DFT results

At the MACE-MPA-0 (machine-learned potential) level, a neutral Al interstitial in YAlSn2 (P4/mmm) (32-atom cell, from the pure elements) shows an energy of formation of 1.72 eV.
According to MACE-MPA-0 (machine-learned potential), a neutral Cu vacancy in Y2AuCuSi2 (P-6m2) (24-atom cell, from the pure elements) has an energy of formation of 1.28 eV.
According to HSE03, the LaPd₂RhSn₃Y₂(010) surface (Amm2) (19.4 Å thick layer) (remark: doubtful: it includes the strain energy of another functional's geometry) has a surface formation energy of 1.24 J/m².
At the HISS+SOC level, BiSbSrZn (I4/mmm) shows a calculated energy band gap of 0.00 eV.
According to HSE06+D3, SSe₅Ti₂ (Pm) has a volume per atom of 21.0 Å³ per atom.
According to r²SCAN, Mg substituting for Cd in CdSn2As2 (R-3m) (25% Mg) has a density of states within about 0.4 eV of the Fermi energy of 0.255 states/eV per atom.
At the r²SCAN level, the point defect Vac_Ga⁰ in GaMgRh (P31m) (periodic cell with 27 atoms) shows a density of states within about 0.4 eV of the Fermi energy of 0.390 states/eV per atom.
According to LDA, the point defect Rh_In (site 1 of 2) in bixbyite In₂O₃ (1-in-16 replacement) has a calculated largest energy gap near the Fermi level of 1.116 eV and a calculated HOMO-LUMO energy gap ΔEHL of 0.101 eV. As measured, undoped In2O3 (Ia-3) has a band gap of 2.61 eV (indirect).
According to HSE06, Co₃Mn₃Si₂ (R3m) has a density of states within about 0.2 eV of the Fermi energy of 0.142 states/eV per atom, a spin polarisation near the Fermi level of 85.13 % and a maximum atom-resolved spin moment of 3.694 Bohr magnetons.
At the HSE06 level, Zr4PdPt3In8 (I4/mmm) shows a calculated energy band gap of 0.00 eV.
According to HSE06, the point defect Vac_P⁰ in La₂PSr (Cm) (36-atom supercell, elemental reference states) (remark: doubtful: it includes the strain energy of another functional's geometry) has an energy of formation of 4.30 eV.
At the PET-OMAD-S (machine-learned potential) level, Sr5CaZn4 (P4/mmm) shows a ΔEf of -0.12 eV per atom.